## hexagonal GaIn2Mg6 in P-62m
r2SCAN results
calculated band gap E_g: 0.00 eV

## cubic NiV3 in Pm-3n, indium on the nickel site (In_Ni), 1 in 8
HSE12s results
DOS near E_F (about ±0.4 eV): 0.825 states/eV per atom